Computed values

| compound | symmetry | functional | remark | maximum zone-center phonon frequency (no LO-TO splitting) [cm⁻¹] |
|---|---|---|---|---|
| CaPd4P2 | P42/mnm | DFT-PBEsol | without LO-TO splitting | 326 |
| tetragonal Ir4Al | I4/m | SevenNet-l3i5 (machine-learned potential) | without LO-TO splitting | 266 |
| monoclinic Rb2SrSn2Se4 | C2/m | PET-OMat-S (machine-learned potential) | without LO-TO splitting | 192 |
| rhombohedral IrPt2Sn4 | R-3m | DFT-PBEsol | without LO-TO splitting | 182 |
| rhombohedral ordered InP0.25As0.75 | R-3m | DFT-PBEsol | without LO-TO splitting | 206 |
| Ir3Rh3Pt | R-3 | DFT-PBEsol | without LO-TO splitting | 232 |
| hexagonal Sc2HfB6 | P6/mmm | DFT-PBEsol | without LO-TO splitting | 824 |
| MgY2CoO6 | R-3 | SevenNet-0 (machine-learned potential) | without LO-TO splitting | 578 |
| tetragonal Hg3STe2 | I-4m2 | Stillinger-Weber (force field) | without LO-TO splitting | 327 |
| orthorhombic MnFe3Co | Cmmm | MEAM (force field) | without LO-TO splitting | 296 |
| tetragonal Ir3Ga2Al | P4/mmm | PET-MAD-S 1.6 (machine-learned potential) | without LO-TO splitting | 377 |
| MgPt4Pd4 | I4/mmm | EAM (force field) | without LO-TO splitting | 356 |